Simulation summary

La2GaI2 (R-3m) by r2SCAN+D3 → volume per atom 37.0 A^3/atom
Y5Mg3 (Im-3m) by DFT-PBE → magnetization M 0.00 μB/atom
Gd3Ta4Ge4 (I4/mmm) by DFT-r2SCAN → magnetization M 2.04 μB/atom
KLiMn2Si4O12 (C2) by r2SCAN+U → density 3.21 g/cm^3, signed distance to the hull of all other phases (positive above) 12 meV per atom [measured: KLiMn2Si4O12 (norrishite 1M, C2/m): density = 3.21 g/cm³ (single crystal, calculated from X-ray cell)]
Fe5InO9 (P321) by DFT-r2SCAN → volume per atom 10.5 A^3/atom
Li4HfGeN4 (P21/m) by DFT-r2SCAN → volume per atom 10.0 A^3/atom
Cs2NbVBr6 (P-3m1) by r2SCAN+rVV10 → formation energy from the elements -1.52 eV atom⁻¹
PbSO3 (Pnma) by DFT-r2SCAN → density 6.43 g/cm^3, signed distance to the hull of all other phases (positive above) 98 meV per atom, energy of cohesion 4.26 eV atom⁻¹ [measured: density = 6.468 g/cm³]
LiCu3Ru2O6 (C2/m) by r2SCAN linear response, Monte Carlo → T_N (linear response) 172 K
BaSrBiS4 (Cm) by r2SCAN+rVV10 → volume per atom 27.0 A^3/atom
Rb3Pt2Sc3S10 (Cm) by DFT-HSE06 → calculated electronic band gap 2.28 eV
K2CoGaO4 (C2) by r2SCAN+U → density 3.76 g/cm^3, signed distance to the hull of all other phases (positive above) 16 meV per atom